DFT results

Q: What does GW (G0W0 from PBE) give for AlBN2 in P3m1?
A: The calculated lowest direct band-gap energy E_dir is 6.495 eV.

Q: What does HSE06@PBE give for a nanosheet of PbO (uniaxially strained in-plane by +1.5%, normal to a shortest lattice vector)?
A: The calculated lowest direct band-gap energy E_dir is 3.539 eV.